{"compound": "Pd3Bi2S2", "space_group": "C2/m", "method": "r2SCAN + SOC", "remark": "The undoped crystal's own electrons and holes change the coefficient by 10 μV/K or more up to 10²¹ per cm³ at 300 K, up to 10²¹ at 600 K and up to 10²¹ at 900 K, and the second set's often at heavier doping and lower temperature too. Those values, of which some even have their sign reversed, hang on the overlap, and on giving electrons and holes the same relaxation time. r2SCAN can close a real gap. HSE06 gives these bands no gap", "σ/τ (undoped, 300 K) [×10¹⁸ per Ω m s]": 170, "σ/τ (undoped, 600 K) [×10¹⁸ per Ω m s]": 160, "σ/τ (undoped, 900 K) [×10¹⁸ per Ω m s]": 160}
{"compound": "BaAg2TiSe3S", "space_group": "P1", "method": "r2SCAN and r2SCAN+rVV10", "highest polar longitudinal optical phonon frequency [cm^-1]": 444}